DFT results

r2SCAN meta-GGA gives Cu3Pd2Sr [P6/mmm, No. 191] an interband imaginary permittivity ε″ at 3 eV of 10 and an interband imaginary permittivity ε″ at 5 eV of 4.7.
r2SCAN meta-GGA gives FeTa5 [C2/m, No. 12] a site-projected magnetic moment of Fe of 1.64 μB.